Calculated properties

Mn5Sb4 in I4/m by DFT (r2SCAN) → states at the Fermi level 0.31 per eV per atom
CaLa6Y5 in C2/m by DFT (r2SCAN) → calculated band gap 0.0 eV